First-principles data

[r2SCAN] (3 1 0)-oriented A15 W3Si surface: work function = 4.5 eV
[r2SCAN] Mn3FeCo4 in P4/mmm, (110) surface: work function = 4.5 eV
[r2SCAN] Ho3Te2 in Pnma, (001) surface: work function = 3.1 eV
[RPBE] (0 1 0)-oriented Sn2AgAs3 surface in No. 9: work function = 4.5 eV
[r2SCAN] PrGeSi in Imma, (103) surface: work function = 4.2 eV
[r2SCAN+rVV10] (0 0 1)-oriented Ti4N5 surface in No. 87: work function = 3.9 eV
[r2SCAN] PrIn2Bi in P4/mmm, (111) surface: work function = 3.8 eV
[r2SCAN] (01-12)-oriented In2ZnPt2 surface in No. 164: work function = 4.6 eV
[r2SCAN+rVV10] (0001)-oriented Hf2SiSe2 surface in No. 166: work function = 5.4 eV
[r2SCAN] (01-18)-oriented Al4PdSi surface in No. 166: work function = 4.3 eV
[r2SCAN] (1 0 2)-oriented Sn2Ni2Sm surface in No. 129, NM calculation: work function = 4.1 eV
[r2SCAN] (2 2 1)-oriented Hf3Y surface in No. 221: work function = 3.4 eV
[r2SCAN] (0 1 0)-oriented WTa3 surface in No. 71: work function = 4.8 eV
[r2SCAN] ZrPt2Si2 in I4/mmm, (112) surface: work function = 4.7 eV
[r2SCAN] (1 1 4)-oriented Al4Ag4Sc3 surface in No. 71: work function = 4.0 eV
[r2SCAN] TaGe in Cmcm, (010) surface: work function = 4.2 eV